First-principles data

* selenium disulfide in P1, triclinic, substitutional indium on the selenium site (site 1 of 2), 1 out of 12: HSE06+D3(BJ) (remark: doubtful) net spin moment of the cell 1 μB
* Hf4Ba5S13 in I4/mmm, tetragonal, substitutional rubidium on the barium site (site 2 of 3), 1 out of 10: PBEsol (remark: doubtful) net spin moment of the cell 0.459 μB, largest spin moment on one atom 0.045 μB
* rhombohedral LaGaO3 in R-3c, V substituting for La, 1 in 6: PBEsol net spin moment of the cell 2 μB, largest spin moment on one atom 1.537 μB
* PoO2 in Fm-3m, Bi substituting for Po, 1 in 16: r²SCAN net spin moment of the cell 1 μB, largest spin moment on one atom 0.154 μB
* BiLa2SbTe2 in P-4m2, tetragonal, substitutional tungsten on the bismuth site, 1 out of 4: r²SCAN+rVV10 (remark: doubtful: the moment doesn't fit the electron count, so bands are partly filled on this k-mesh) net spin moment of the cell 4.555 μB, largest spin moment on one atom 2.862 μB
* strontium yttrium oxide in I4_1/amd, tetragonal, substitutional sodium on the strontium site, 1 out of 4: SCAN net spin moment of the cell 1 μB, largest spin moment on one atom 0.095 μB
* LaScBi2O6 in R3, N substituting for O (site 2 of 2), 1 in 24: r²SCAN+D3(BJ) net spin moment of the cell 1 μB, largest spin moment on one atom 0.627 μB
* ZnHgC4N4Se4 in P1, triclinic, neutral carbon vacancy defect, 28 atoms per supercell: r²SCAN (remark: doubtful: it relaxed to a cell whose proportions differ from the given one's by over 8%) net spin moment of the cell 2 μB, largest spin moment on one atom 0.890 μB